aqueous cleavage of the Sn-O bond of Sn(OH)3-OGa(OH)2(H2O) (a cluster model of an oxide of In, Ga, Zn or Sn, such as IGZO or ITO) by HCl, via initial addition of the incoming ligand to the metal, 1 M etchant as a preformed complex, 3 added explicit waters by LC-ωPBE-D3(BJ)/SMD//B3LYP-D4 (remark: this method missed its lab check; includes the metal's uptake of water; the metal may hold too few waters; forms with a further bridge, which can be much lower, were left out) => Gibbs energy change ΔG for forming the prereaction complex from the separated reactants at 25 °C -83.4 kJ/mol, Gibbs energy of activation Δ‡G for TS1 measured from the isolated reactants (formation of the Sn-Cl bond, 25 °C) -42.8 kJ/mol, Gibbs free energy of the first intermediate (bond intact, new non-water ligand on the metal) relative to the separated reactants at 25 °C -71.5 kJ/mol, Gibbs free energy of TS2 (2 H transfers) relative to the separated reactants at 25 °C -65.7 kJ/mol, free energy of intermediate 2, with the bond unbroken and a new non-aqua ligand on the metal centre, relative to the isolated reactants at 25 °C -102.8 kJ/mol, G_rel of the 3rd TS (Sn-O bond-breaking step, T = 25 °C, zero at isolated reactants) -54.0 kJ/mol
the aqueous cleavage of the Si-C bond of SiF3-CH3 (a cluster model of a low-k organosilicate) by HF with H3O⁺, 3 further explicit waters, etchant at 1 mol/L, its parts already together, associative path by ωB97M-V/C-PCM//B3LYP-D4 (remark: this method missed its lab check) => Gibbs energy change ΔG for forming the prereaction complex from the separated reactants at 25 °C 42.7 kJ/mol, Gibbs energy of activation Δ‡G for TS1 measured from the isolated reactants (formation of the Si-F bond, 25 °C) 67.3 kJ/mol, relative Gibbs energy of the intermediate adduct (25 °C, separated reactants taken as zero) 64.3 kJ/mol, Gibbs energy of the second transition state relative to the separated reactants (Si-O forms, Si-C breaks and H transfer, 25 °C) 165.1 kJ/mol, ΔG of the product complex vs. separated reactants (25 °C) -26.1 kJ/mol
the aqueous oxidation of the Si-H bond of Si(OSiH3)3-H (a cluster model of silicon's native oxide) by HOCl, 3 further explicit waters, etchant at 1 mol/L, multistep oxidation by r2SCAN-D4/SMD//B3LYP-D4 (remark: this method missed its lab check) => Gibbs energy change ΔG for forming the prereaction complex from the separated reactants at 25 °C 34.6 kJ/mol, relative Gibbs energy of the intermediate adduct (25 °C, separated reactants taken as zero) 62.5 kJ/mol, Gibbs energy of the second transition state relative to the separated reactants (H-O forms, Si-H breaks and O-Cl breaks, 25 °C) 68.9 kJ/mol, ΔG of the product complex vs. separated reactants (25 °C) -366.8 kJ/mol
aqueous-phase Si-Si bond-breaking reaction of HF2⁻ with Si(OSiH3)2(SiH3)-SiH3 (a model compound for silicon underneath its native oxide layer), 3 extra explicit H2O, [etchant] = 1 M, associative pathway by ωB97M-V/C-PCM//B3LYP-D4 (remark: this method missed its lab check) => Gibbs energy change ΔG for forming the prereaction complex from the separated reactants at 25 °C 38.9 kJ/mol, Gibbs energy of activation Δ‡G for TS1 measured from the isolated reactants (formation of the Si-F bond, 25 °C) 40.0 kJ/mol, ΔG(INT1, adduct) at 25 °C relative to separated reactants 33.0 kJ/mol, Gibbs free energy ΔG at 25 °C of the second transition state, in which the Si–Si bond breaks, referenced to infinitely separated reactants 60.8 kJ/mol, ΔG(IM2) relative to isolated reactants (bond cleaved, new group on central atom, T = 25 °C) 47.1 kJ/mol, Gibbs free energy of TS3 (2 H transfers) relative to the separated reactants at 25 °C 54.4 kJ/mol
aqueous-phase peracetic acid oxidation of the Ge-Si bond in a Ge(OH)3-SiH3 cluster representing SiGe, 3 additional explicit water molecules, 1 M etchant, stepwise oxidation by ωB97M-V/C-PCM//B3LYP-D4 (remark: this method missed its lab check) => Gibbs energy change ΔG for forming the prereaction complex from the separated reactants at 25 °C 25.6 kJ/mol, Gibbs activation energy ΔG‡ of TS1 measured from the separate reactants (2 H transfers with formation of the Si-O bond, 25 °C) 76.9 kJ/mol, free energy at 25 °C of the 1st intermediate, before bond scission, taking the separated reactants as zero 72.9 kJ/mol, Gibbs energy ΔG of transition state 2 (transfer of hydrogen) relative to the infinitely separated reactants at 25 °C 75.1 kJ/mol, Gibbs energy of the second intermediate relative to the separated reactants (with the bond whole, 25 °C) 74.2 kJ/mol, Gibbs energy of the third intermediate relative to the separated reactants (with the bond broken and nothing in its place, 25 °C) 4.1 kJ/mol
aqueous cleavage of the Si-O bond of Si(OH)3-OH by HF with HCl, associative route in 1 M pre-associated etchant with 3 extra explicit solvent waters by ωB97M-V/SMD//B3LYP-D4 (remark: this method missed its lab check) => Gibbs energy change ΔG for forming the prereaction complex from the separated reactants at 25 °C 11.8 kJ/mol, G(TS1) − G(separated reactants) for Si–F bond formation with H transfer at 25 °C 55.8 kJ/mol, ΔG(INT1, adduct) at 25 °C relative to separated reactants 33.0 kJ/mol, Gibbs free energy of TS2 (2 H transfers) relative to the separated reactants at 25 °C 41.0 kJ/mol, ΔG(separated reactants → adduct Int2) at 25 °C 14.1 kJ/mol, Gibbs free energy of the third intermediate (adduct) relative to the separated reactants at 25 °C 11.3 kJ/mol
aqueous cleavage of the Si-O bond of Si(CH=CH2)(OH)2-OSiH3 (a cluster model of a low-k film or a silane's monolayer) by HF2⁻, 3 extra explicit H2O, [etchant] = 1 M, associative pathway by r2SCAN-D4/SMD//B3LYP-D4 (remark: this method missed its lab check) => Gibbs energy change ΔG for forming the prereaction complex from the separated reactants at 25 °C 5.8 kJ/mol, Gibbs energy of activation Δ‡G for TS1 measured from the isolated reactants (formation of the Si-F bond, 25 °C) 41.8 kJ/mol, relative Gibbs energy of the intermediate adduct (25 °C, separated reactants taken as zero) 30.9 kJ/mol, ΔG(TS2, Si–O cleavage + H transfer) vs. separated reactants at 25 °C 39.5 kJ/mol, ΔG of the product complex vs. separated reactants (25 °C) 0.7 kJ/mol
aqueous cleavage of the Zn-O bond of Zn(OH)(H2O)2-OZn(OH)(H2O)2 (a cluster model of an oxide of In, Ga, Zn or Sn, such as IGZO or ITO) by acid hydrolysis with H3O⁺, microsolvated by 3 additional H2O, c(etchant) = 1 mol/L, bond hydrolysis by ωB97M-V/C-PCM//B3LYP-D4 (remark: this method missed its lab check; a structure keeps a stray imaginary mode; includes the metal's uptake of water; the metal may hold too few waters; forms with a further bridge, which can be much lower, were left out) => Gibbs energy change ΔG for forming the prereaction complex from the separated reactants at 25 °C -59.3 kJ/mol
aqueous cleavage of the B-N bond of B(OH)2-NHB(NH2)2 (a cluster model of boron nitride) by HF with H3O⁺, associative route in 1 M pre-associated etchant with 3 extra explicit solvent waters by PBE0-D3(BJ)/SMD//B3LYP-D4 (remark: this method missed its lab check) => Gibbs energy change ΔG for forming the prereaction complex from the separated reactants at 25 °C -21.2 kJ/mol, G(TS1) − G(separated reactants) for B–F bond formation with H transfer at 25 °C 23.0 kJ/mol, ΔG(INT1, adduct) at 25 °C relative to separated reactants -4.3 kJ/mol, Gibbs energy ΔG of transition state 2 (transfer of hydrogen) relative to the infinitely separated reactants at 25 °C 5.5 kJ/mol, ΔG(separated reactants → adduct Int2) at 25 °C -22.8 kJ/mol, G_rel of the 3rd TS (B-N bond-breaking step, T = 25 °C, zero at isolated reactants) -18.6 kJ/mol
Ge–Si bond cleavage in Ge(SiH3)F2-SiH3 (a cluster model of SiGe) by OH⁻ in aqueous solution, 3 extra explicit H2O, [etchant] = 1 M, associative pathway by ωB97M-V/C-PCM//B3LYP-D4 (remark: this method missed its lab check) => Gibbs energy change ΔG for forming the prereaction complex from the separated reactants at 25 °C 12.6 kJ/mol, relative Gibbs energy of the intermediate adduct (25 °C, separated reactants taken as zero) -46.1 kJ/mol, ΔG(TS2, Ge–Si cleavage + H transfer) vs. separated reactants at 25 °C 71.8 kJ/mol, ΔG of the product complex vs. separated reactants (25 °C) -84.2 kJ/mol
Si-O bond-breaking step in wet etching of SiO2 (modeled by the Si(OH)3-OSiH3 cluster) by liquid water, no further explicit waters, etchant at 1 mol/L, associative path by PBE0-D3(BJ)/SMD//B3LYP-D4 (remark: this method missed its lab check) => Gibbs energy change ΔG for forming the prereaction complex from the separated reactants at 25 °C 5.9 kJ/mol, Gibbs energy of activation Δ‡G for TS1 measured from the isolated reactants (formation of the Si-O bond, 25 °C) 104.7 kJ/mol, relative Gibbs energy of the intermediate adduct (25 °C, separated reactants taken as zero) 100.0 kJ/mol, ΔG(TS2, Si–O cleavage + H transfer) vs. separated reactants at 25 °C 139.4 kJ/mol, ΔG of the product complex vs. separated reactants (25 °C) 27.4 kJ/mol
aqueous-phase reaction of HF with Si(SiH3)2(OH)-SiH3 (Si cluster model) that breaks the Si-Si bond, no further explicit waters, etchant at 1 mol/L, direct path with no adduct by r2SCAN-D4/SMD//B3LYP-D4 (remark: this method missed its lab check) => Gibbs energy change ΔG for forming the prereaction complex from the separated reactants at 25 °C 1.9 kJ/mol, Gibbs energy of the transition state relative to the separated reactants (Si-F forms, Si-Si breaks and H transfer, 25 °C) 146.3 kJ/mol, ΔG of the product complex vs. separated reactants (25 °C) -99.0 kJ/mol
aqueous-phase Si–N bond cleavage by H2O, aided by ethylenediamine, in the SiN_x model cluster Si(NHSiH3)3-NH2, 3 extra explicit H2O, [etchant] = 1 M, associative pathway by r2SCAN-D4/SMD//B3LYP-D4 (remark: this method missed its lab check) => Gibbs energy change ΔG for forming the prereaction complex from the separated reactants at 25 °C 16.5 kJ/mol, G(TS1) − G(separated reactants) for Si–O bond formation with H transfer at 25 °C 53.8 kJ/mol, ΔG(INT1, adduct) at 25 °C relative to separated reactants 44.6 kJ/mol, Gibbs energy ΔG of transition state 2 (transfer of hydrogen) relative to the infinitely separated reactants at 25 °C 43.1 kJ/mol, ΔG(separated reactants → adduct Int2) at 25 °C 11.5 kJ/mol, ΔG of the product complex vs. separated reactants (25 °C) -50.3 kJ/mol
bond-breaking attack by aqueous H2O2, whose O–O bond stays intact, on the Ti–O bond of the Ti-silicate model cluster Ti(OH)3–OSi(OH)3, microsolvated by 3 extra waters, 1 mol/L etchant, metal binds the entering ligand first by ωB97M-V/C-PCM//B3LYP-D4 (remark: this method missed its lab check; includes the metal's uptake of water; the metal may hold too few waters; forms with a further bridge, which can be much lower, were left out) => Gibbs energy change ΔG for forming the prereaction complex from the separated reactants at 25 °C 9.3 kJ/mol, Gibbs energy of activation Δ‡G for TS1 measured from the isolated reactants (formation of the Ti-O bond, 25 °C) 41.6 kJ/mol, ΔG of the intermediate vs. separated reactants (bond intact, new ligand other than H2O on the metal, 25 °C) 32.2 kJ/mol, Gibbs free energy change ΔG on going from the separated reactants to the second TS (Ti–O scission) at 25 °C 41.4 kJ/mol, ΔG of the product complex vs. separated reactants (25 °C) -0.6 kJ/mol
the aqueous cleavage of the Si-O bond of Si(CH3)(OH)2-OH (a cluster model of a low-k organosilicate) by HF, 3 further explicit waters, etchant at 1 mol/L, associative path by PBE0-D3(BJ)/SMD//B3LYP-D4 (remark: this method missed its lab check) => Gibbs energy change ΔG for forming the prereaction complex from the separated reactants at 25 °C 13.3 kJ/mol, G(TS1) − G(separated reactants) for Si–F bond formation with H transfer at 25 °C 74.7 kJ/mol, ΔG(INT1, adduct) at 25 °C relative to separated reactants 66.7 kJ/mol, ΔG(separated reactants → adduct Int2) at 25 °C 34.8 kJ/mol, Gibbs free energy of the third intermediate (adduct) relative to the separated reactants at 25 °C 34.7 kJ/mol, ΔG of the product complex vs. separated reactants (25 °C) -6.3 kJ/mol
aqueous-phase scission of the Si-O linkage by F⁻ in the Si(CH3)(OH)2-OH cluster representing a low-κ organosilicate dielectric, 3 extra explicit H2O, [etchant] = 1 M, associative pathway by r2SCAN-D4/SMD//B3LYP-D4 (remark: this method missed its lab check) => Gibbs energy change ΔG for forming the prereaction complex from the separated reactants at 25 °C -1.5 kJ/mol, Gibbs energy of activation Δ‡G for TS1 measured from the isolated reactants (formation of the Si-F bond, 25 °C) 56.0 kJ/mol, relative Gibbs energy of the intermediate adduct (25 °C, separated reactants taken as zero) 41.4 kJ/mol, ΔG(TS2, Si–O cleavage + H transfer) vs. separated reactants at 25 °C 74.4 kJ/mol, ΔG of the product complex vs. separated reactants (25 °C) 21.2 kJ/mol